Compound; Symmetry; measured; Theory; Calculated widest gap near the Fermi level [eV]; Calculated gap between filled and empty levels [eV]
zinc-blende BeSe; F-43m, no. 216; band gap 4.3 eV (adamantine, 300 K); LDA; 2.476; 2.476